Calculated properties

[DD-RSH-CAM] zinc-blende CdS, As_Cd center: d_NN(As–S) at q = +3 = 2.20 Å, As dopant offset from the lattice site at q = +3 = 0.02 Å, d_NN(As–S) at q = +1 = 2.37 Å, As dopant offset from the lattice site at q = +1 = 0.11 Å